[PET-OMat-S (machine-learned potential)] Ce2S2Te [P-3m1, No. 164]: formation enthalpy = -1.84 eV/atom
[PET-OMat-S (machine-learned potential)] HfNb4N5 [C2/m, No. 12]: volume = 11.2 Å³ per atom
[PBEsol] Hf8Ru3Zn [P4/mmm, No. 123]: theoretical density = 13.61 g/cm3, average nearest-neighbor distance ⟨dNN⟩ = 2.802 Å, lattice constant a = 3.215 Å, average distance from the Hf site to its first coordination shell = 3.072 Å
[PBEsol] Sn2P3O10 [Cm]: volume = 12.8 Å³ per atom